formula  symmetry  system  method  remark  result
hydroxylated (101) surface of α-cristobalite SiO₂, 4.9 OH nm⁻², all single silanols  -  reaction O-WF5* + Si2H6 → O-WHF4* + SiH2(SiH3)F (ligand swap with a co-reactant; following O-H* + WF6 → O-WF5* + HF; the grafted W is bonded to one O of the surface), cell cross-section 1.63 nm² parallel to the surface  HSE06-D3(BJ)//r2SCAN+rVV10  not checked against measurements  E_ads of the unreacted molecule (negative = bound) -0.44 eV; reaction energy after desorption of the gaseous product, relative to the separated reactants 0.47 eV; E_rxn at the most stable site found (separated products vs. separated reactants) 0.49 eV; energy of the adsorbed products relative to the separated reactants, before desorption -0.06 eV; product desorption energy 0.53 eV
surface reaction Al(CH₃)₃Br_ads → Al(CH₃)₂Br_ads + CH₃_ads over Mo(321)  -  -  harmonic transition-state theory on optB88-vdW//rev-vdW-DF2  the same calculation in rev-vdW-DF2 missed its lab check on barriers; the saddle is mainly another motion than the bond's breaking  200 °C forward rate constant, log10(k/s⁻¹) 10.3; 300 °C forward rate constant, log10(k/s⁻¹) 10.7; 400 °C forward rate constant, log10(k/s⁻¹) 11.0; log10 of the reverse rate constant in s⁻¹ at 300 °C, per site at unit coverages -0.6
solid Ba(C2H12B2N)2(dme) (C2H12B2N has SMILES [BH3-][N+]([BH3-])(C)C)  -  molecules joined by long bonds, space group P21/c, 4 formula units per primitive cell  r2SCAN+rVV10//rev-vdW-DF2  the same calculation in rev-vdW-DF2 missed its lab check on differences between like compounds  static-lattice sublimation energy 192.3 kJ/mol; Δ_subH at 298 K (approximated by static Δ_subE − 2RT) 187.3 kJ/mol
gas-phase dissociative electron attachment e⁻ + Sn(OH)(Me-amd) → Sn(Me-amd)⁻ (rearranged) + OH  -  Me-amd: N,N'-dimethylacetamidinato  B2GP-PLYP-D3(BJ)//ωB97X-D3(BJ)  not checked against measurements; a ground state's spin is unsure  minimum energy thermochemically required for the reaction at 0 K 3.88 eV
Cl substituting for Al at the Σ3 (112)[1-10] symmetric tilt grain boundary in CsCl-type RhAl  -  most stable site, one solute atom per 0.87 nm²  r²SCAN  -  shortest Cl-Al distance from the solute 2.26 Å; shortest Cl-Rh distance from the solute 2.45 Å; QTAIM charge of the Cl solute -0.71 e; Voronoi polyhedral volume of the Cl solute atom 15.0 Å³
an isolated pair of neutral Mn and Kr atoms  -  lowest electronic state found, relative to the separate atoms  scalar-relativistic PBE0  not checked against measurements  potential energy of interaction with the atoms 1.2 Å apart 51.48 eV; potential energy of interaction with the atoms 1.3 Å apart 34.80 eV; potential energy of interaction with the atoms 1.4 Å apart 23.89 eV; potential energy of interaction with the atoms 1.5 Å apart 16.58 eV; potential energy of interaction with the atoms 1.6 Å apart 11.61 eV; potential energy of interaction with the atoms 1.8 Å apart 5.677 eV
the reaction CH2OH* → CHOH* + H* on Si-terminated tetragonal MoSi2(112)  -  -  harmonic transition-state theory on r2SCAN+rVV10//rev-vdW-DF2  the same calculation in rev-vdW-DF2 missed its lab check on barriers; the surface itself rearranges; the barrier may be too low, as DFT didn't follow the whole path  log10 of the reverse rate constant in s⁻¹ at 300 °C, per site at unit coverages 2.2
amorphous In-Ga-Zn oxide (In:Ga:Zn = 1:3:2)  -  Zn atom (bonded to 4 O; 3.87 Å from the defect) at an O vacancy holding one H (charge +1; as H on metal; the missing O was bonded to 2 Ga and 1 Zn; nearest metals Ga at 1.9 Å, Zn at 1.9 Å, Ga at 2.4 Å, Ga at 3.7 Å and Zn at 3.9 Å)  r²SCAN  not checked against measurements; a learned potential made the glass; without the cell's charged background, about 0.2 eV higher per unit of positive charge; with the core hole its sign may differ  initial-state Zn 1s core-level binding energy shift relative to the Zn average in the defect-free film -0.39 eV; change in the atom's initial-state Zn 1s binding energy on introducing the defect 0.07 eV
clean C54-TiSi₂(001) slab  -  Xe atom (bonded to Ti of the surface) of reacted XeF2 (split into Xe (on Ti) and 2 × F (on Ti)), surface coverage 0.64 nm⁻²  RPBE ΔSCF on r2SCAN+rVV10 geometries  not checked against measurements; the thin slab distorts; the surface is metastable, as it has a lower form; other products may be lower  ΔBE(Xe 3d5/2) vs. Xe bonded to 2 F in gas-phase XeF₂, after adding the work function Φ of the adsorbate-free surface -4.74 eV
AlMe3 adsorbed on a free monolayer of MoS2  -  coverage 0.72 per nm², intact  HSE06-D3//r2SCAN+rVV10  not checked against measurements; counts from the monomer, though the vapour can be largely dimers  adsorption energy, negative when adsorption is favourable -0.78 eV
dissociation of gaseous Co(NH₂)₂⁻ into Co(NH₂) and NH₂⁻  -  -  ωB97M-V//ωB97X-D3(BJ)  not checked against measurements; spin-contaminated  0 K dissociation energy 3.76 eV
a-Al₂O₃ with an OH site density of 7.2 sites/nm²  -  inhibitor layer of aniline (bound by aniline + OH* → C6H6N* + H2O), cell footprint 1.11 nm²  r2SCAN+rVV10  this method missed its lab check on layers' densities and losses; one patch of a glass that a learned potential made; the slab has a lower form  ΔE per molecule added, θ = 0 → 0.9 nm⁻² 0.14 eV; ΔE per molecule added, θ = 0.9 → 1.8 nm⁻² 0.24 eV; ΔE per molecule added, θ = 1.8 → 2.7 nm⁻² 0.19 eV; ΔE per molecule added, θ = 2.7 → 3.6 nm⁻² 0.57 eV
clean TiN (100) facet  -  reaction Ru(EtCp)(dmpd) → Ru(EtCp)* + dmpd* (Ru(EtCp)(dmpd) = (2,4-dimethylpentadienyl)(ethylcyclopentadienyl)ruthenium) at a full inhibitor layer of bis(dimethylamino)dimethylsilane (bound by SiMe2(NMe2)2 → SiC4H12N* + C2H6N*; 1.1 per nm²), less one molecule per cell,, cell footprint 1.78 nm²  r2SCAN+rVV10  not checked against measurements  reaction energy with the products still adsorbed, referenced to the separated reactants -1.30 eV
the aqueous cleavage of the Si-N bond of Si(OH)3-NHSiH3 (a cluster model of silicon nitride) by HF with H3O⁺  -  3 further explicit waters, etchant at 1 mol/L, its parts already together, associative path  r2SCAN-D4/SMD//B3LYP-D4  this method missed its lab check; the change with temperature is unreliable; ωB97M-V's Si-N barriers are far below those from measured etch rates  log10 k (Eyring, per bond, k in s⁻¹, 80 °C, 1 M preassociated etchant) 7.2
Ru(0001), with a quarter layer of O in hcp hollows (2×2)  -  O atom (in ClMoO2; bonded to Mo, and to Ru of the surface; one of 2 alike) of reacted MoO2Cl2 (split into ClMoO2 (on O and Ru) and Cl (on Ru)), coverage 0.99 per nm²  r2SCAN on r2SCAN+rVV10 geometries  other products may be lower  Bader atomic charge q(O) in the electronic ground state -0.90 e; atoms-in-molecules (AIM) charge on O with the core vacancy present and its charge counted -0.65 e; adsorbate's uptake of Bader electrons in response to core ionisation (overstates the charge transfer) 0.81; max–min spread in initial-state O 1s chemical shifts among like atoms 0.31 eV
4H-SiC  -  Cu-on-Si substitution (Cu_Si), 4H polytype, charge +1, spin 1, on the hexagonal site of Si, about C1 symmetry, nucleus: Si with 4 C at 1.86 to 1.89 Å, 1.86 Å from the atom with the most spin  r2SCAN on HSE06 geometries  rough, as it's sensitive to the k-mesh; the isotropic part lacks core polarization  isotropic hyperfine interaction with the ²⁹Si nucleus 8.24 MHz; b(²⁹Si) (A∥ = a + 2b) -0.59 MHz
Si₂₈B₂₄N₅₄C₈H₁₀ model of amorphous SiBCN with 8 at.% hydrogen  -  reaction B-N + NH3 → B-NH2 + H-N of one molecule with one B-N bond, mean value for 3 representative bonds  r2SCAN on r2SCAN+rVV10 geometries  barely checked against measurements; the glass is a bond-switching model; this glass's gap and easiest reactions may be those of defects; probably about 0.2 eV too low, to judge by coupled cluster on molecules; at some sites the attacked bond doesn't fully break  relative TS energy ΔETS (w.r.t. the gas-phase reactant and guest-free glass) 1.95 eV
amorphous In-Ga-Zn-O (In:Ga:Zn = 1:1:4)  -  Ga atom (bonded to 5 O; 3.61 Å from the defect) at interstitial H (charge -1; as H on metal; nearest metals Zn at 1.7 Å, In at 1.8 Å, Zn at 2.6 Å, Ga at 3.2 Å and Zn at 3.2 Å)  r²SCAN  such values missed their lab check; a learned potential made the glass; usually not the lowest form at this charge  NQCC C_Q for Ga-71 25.0 MHz; quadrupolar asymmetry parameter ηQ 0.49
anatase TiO2 with 2 La for Ti and 2 F for O in 8 formula units  -  lowest arrangement found, stress-free  r2SCAN+rVV10  this method missed its lab check; the rutile cell is partly reconstructed; the anatase cell is partly reconstructed; these methods wrongly put other TiO2 phases below rutile  energy relative to rutile -175.7 meV per formula unit
reaction 13/2 RhSi(s) + Rh(acac)(CO)2(g) → 3/2 Rh5Si3(s) + 2 SiO2(s) + 21/4 C(s) + 7/4 CH4(g)  -  acac: acetylacetonate  RPBE//rev-vdW-DF2  this method missed its lab check, putting depositions too far uphill  reaction energy without zero-point or thermal corrections -8.37 eV; ΔrG at 200 °C, pi = 1 bar for every gas -8.19 eV; ΔrG at 300 °C, pi = 1 bar for every gas -8.15 eV; ΔrG at 400 °C, pi = 1 bar for every gas -8.10 eV
a free-standing (-111) film of 2 cation layers cut from monoclinic (P21/c) Hf0.5Zr0.5O2  -  Hf and Zr in alternate planes, in-plane lattice relaxed, with areas as cut, bare  HSE06 on r2SCAN+rVV10 geometries  this method missed its lab check; the k-mesh can miss a band edge  depth of the bulk valence band maximum below the higher of the two surface vacuum levels 7.94 eV; bulk-referenced IP of the surface with the lower vacuum energy 7.80 eV
Ta  Im-3m  free-standing 0.63 nm diameter [110] nanowire, 8 atoms per repeat  PBEsol + non-self-consistent spin-orbit coupling on rescaled r2SCAN geometries  functionals differ widely on its moments; its moments gain little, and may vanish with more k-points  DOS at EF 1.12 states/(eV atom)
gaseous GeCl3(NHtBu)  -  -  PBE0-D3(BJ)  -  d_min(Ge-Cl), central atom to ligand 2.128 Å; d_max(Ge-Cl), center to ligand 2.143 Å; d_Ge-N (central atom-ligand bond) 1.790 Å; IAO net atomic charge on the central germanium atom 1.11 e; central-atom Ge charge from Bader charge analysis 2.04 e
gas-phase reaction Co(CO)2(NO)(PH3) → Co(CO)(NO)(PH3) + CO  -  -  ωB97M(2)//PBE0-D3(BJ)  this method missed its lab check; the functionals disagree widely; far from the other functionals  bond dissociation enthalpy at 298 K 272.5 kJ/mol